Calculated properties

Zn3Al2Te6 (C2) by DFT (r2SCAN) → cell volume per atom 30.1 Å^3/atom